Calculated properties

formula & space group & system & measured & functional & remark & result \\
\hline
Co4AlGe3 & #146 & - & - & optB88-vdW & - & total magnetic moment per atom 0.13 Bohr magnetons per atom \\
CrMoO6 & #90 & lattice fixed to that of WMoO6 & - & DFT-PBEsol & doubtful & mean NN distance 1.761 Å; mean bond length between the Cr site and its 5 nearest neighbours 1.808 Å \\
half-Heusler ZrCoBi & - & [110] axis strained uniaxially by -1.5% & - & WC & - & calculated minimum vertical band gap 1.688 eV \\
AlB2N3 & #8 & - & - & HSE06@PBE & - & calculated energy band gap 3.62 eV \\
BiSbSe3 & - & sheet & - & rev-vdW-DF2 & doubtful & conduction band minimum below the vacuum level 5.27 eV \\
stannic oxide & #227 & - & SnO2 (rutile, P42/mnm): band gap = 3.59 eV (direct forbidden) & HSEsol & - & calculated minimum vertical band gap 3.400 eV \\
HfTi3O8 & #65 & +3% (100) biaxial strain, out-of-plane dimension fixed & - & SevenNet-l3i5+D3(BJ) (machine-learned potential) & - & E_strained − E_unstrained 34.14 meV atom⁻¹; average in-plane normal stress (+ tensile, − compressive) 15.36 GPa \\
FeWS3Se & P3m1 & at 1 GPa & - & rev-vdW-DF2 & - & calculated energy band gap 0.00 eV \\
tantalum nickel selenide & - & 2D sheet & - & DFT-PBEsol & - & mean NN distance 2.449 Å; geometric thickness (center to center of the outermost atoms) 4.334 Å; length of lattice vector a 3.431 Å; lattice parameter b 15.50 Å; mean first-shell distance ⟨R⟩ for the Se site 2.524 Å \\
CdMgSSe & #160 & - & - & PET-OMat-S (machine-learned potential) & without LO-TO splitting & top zone-centre optical mode 289 cm^-1 \\
Zr2Mo3C3Sn2 & #156 & - & - & rev-vdW-DF2 & - & mean density of states in a window of roughly ±0.2 eV centred on EF 0.668 states/eV per atom \\
CuSnO2 & - & 2D sheet, -0.8% in-plane uniaxial strain perpendicular to the shortest lattice vector & - & DFT-PBE & doubtful & mean density of states in a window of roughly ±0.2 eV centred on EF 0.230 states/eV per atom \\